Computed values

Formula	Symmetry	Theory	Result
In₃AlN₄	Cm	r2SCAN+SOC	valence-band spin splitting Δ_v 0.00 meV; VB spin-splitting coefficient α 0.06 eV Å; conduction-electron spin splitting 0.00 meV
SrIn₂P₂	P6₃/mmc	r2SCAN+SOC	valence-band spin splitting Δ_v 0.00 meV; VB spin-splitting coefficient α 0.00 eV Å; conduction-electron spin splitting 0.00 meV; spin-splitting strength α in the conduction band 0.00 eV Å
LaYGeCl₂	P3m1	r2SCAN+SOC	valence-band spin splitting Δ_v 0.00 meV; conduction-electron spin splitting 0.00 meV; spin-splitting strength α in the conduction band 0.18 eV Å
Sr₆As₂PCl₃	C2/m	r2SCAN+SOC	valence-band spin splitting Δ_v 0.00 meV; VB spin-splitting coefficient α 0.00 eV Å; conduction-electron spin splitting 0.00 meV; spin-splitting strength α in the conduction band 0.00 eV Å
C₆H₆BBrO₂	P1̄	r2SCAN+SOC	valence-band spin splitting Δ_v 0.00 meV; VB spin-splitting coefficient α 0.00 eV Å; conduction-electron spin splitting 0.00 meV; spin-splitting strength α in the conduction band 0.00 eV Å
Cs₂RaI₄	C2/m	r2SCAN+SOC	valence-band spin splitting Δ_v 0.00 meV; VB spin-splitting coefficient α 0.00 eV Å; conduction-electron spin splitting 0.00 meV; spin-splitting strength α in the conduction band 0.00 eV Å
RbSb2O4(PO4)	C2/c	r2SCAN+SOC	valence-band spin splitting Δ_v 0.00 meV; VB spin-splitting coefficient α 0.00 eV Å; conduction-electron spin splitting 0.00 meV; spin-splitting strength α in the conduction band 0.00 eV Å
C₃H₇ClN₆	C2/m	r2SCAN+SOC	valence-band spin splitting Δ_v 0.00 meV; VB spin-splitting coefficient α 0.00 eV Å; conduction-electron spin splitting 0.00 meV; spin-splitting strength α in the conduction band 0.00 eV Å
C₁₅H₁₇NO	P2₁	r2SCAN+SOC	valence-band spin splitting Δ_v 0.00 meV; conduction-electron spin splitting 0.00 meV
Sr₂CaTeO₆	P2₁/c	r2SCAN+SOC	valence-band spin splitting Δ_v 0.00 meV; VB spin-splitting coefficient α 0.00 eV Å; conduction-electron spin splitting 0.00 meV; spin-splitting strength α in the conduction band 0.00 eV Å
Fr2NaAcCl6	Fm-3m	r2SCAN+SOC	valence-band spin splitting Δ_v 0.00 meV; VB spin-splitting coefficient α 0.00 eV Å; conduction-electron spin splitting 0.00 meV; spin-splitting strength α in the conduction band 0.00 eV Å
KHC₃O₂	P2₁/c	r2SCAN+SOC	valence-band spin splitting Δ_v 0.00 meV; VB spin-splitting coefficient α 0.00 eV Å; conduction-electron spin splitting 0.00 meV; spin-splitting strength α in the conduction band 0.00 eV Å
BaSrMg2F8	I-4	r2SCAN+SOC	valence-band spin splitting Δ_v 51 meV; conduction-electron spin splitting 0.00 meV
Ca₃MoO₆	P2₁/c	r2SCAN+SOC	valence-band spin splitting Δ_v 0.00 meV; VB spin-splitting coefficient α 0.00 eV Å; conduction-electron spin splitting 0.00 meV; spin-splitting strength α in the conduction band 0.00 eV Å
Ba₂MgTe₃O₁₂	R3̄m	r2SCAN+SOC	valence-band spin splitting Δ_v 0.00 meV; VB spin-splitting coefficient α 0.00 eV Å; conduction-electron spin splitting 0.00 meV; spin-splitting strength α in the conduction band 0.00 eV Å
TaIrSn	F4̄3m	r2SCAN+SOC	valence-band spin splitting Δ_v 77 meV; VB spin-splitting coefficient α 0.40 eV Å; conduction-electron spin splitting 0.00 meV
Tl₂ThU₃O₁₂	R3̄m	r2SCAN+SOC	valence-band spin splitting Δ_v 0.00 meV; VB spin-splitting coefficient α 0.00 eV Å; conduction-electron spin splitting 0.00 meV; spin-splitting strength α in the conduction band 0.00 eV Å
Ag₃GeP₇	P2₁/m	r2SCAN+SOC	valence-band spin splitting Δ_v 0.00 meV; VB spin-splitting coefficient α 0.00 eV Å; conduction-electron spin splitting 0.00 meV; spin-splitting strength α in the conduction band 0.00 eV Å
Rb₂Li₃I₅	C2/m	r2SCAN+SOC	valence-band spin splitting Δ_v 0.00 meV; VB spin-splitting coefficient α 0.00 eV Å; conduction-electron spin splitting 0.00 meV; spin-splitting strength α in the conduction band 0.00 eV Å
3R-ZrCl₂	R3m	r2SCAN+SOC	valence-band spin splitting Δ_v 39 meV; conduction-electron spin splitting 22 meV
MgHg₂Te₃	Cc	r2SCAN+SOC	valence-band spin splitting Δ_v 3 meV; VB spin-splitting coefficient α 0.32 eV Å; conduction-electron spin splitting 0.00 meV; spin-splitting strength α in the conduction band 0.22 eV Å
Rb6O2Se	P31m	r2SCAN+SOC	valence-band spin splitting Δ_v 0.00 meV; conduction-electron spin splitting 0.00 meV
RbTl2MgF5	Immm	r2SCAN+SOC	valence-band spin splitting Δ_v 0.00 meV; VB spin-splitting coefficient α 0.00 eV Å; conduction-electron spin splitting 0.00 meV; spin-splitting strength α in the conduction band 0.00 eV Å
Sr₄PbTe₅	I4/mmm	r2SCAN+SOC	valence-band spin splitting Δ_v 0.00 meV; VB spin-splitting coefficient α 0.00 eV Å; conduction-electron spin splitting 0.00 meV; spin-splitting strength α in the conduction band 0.00 eV Å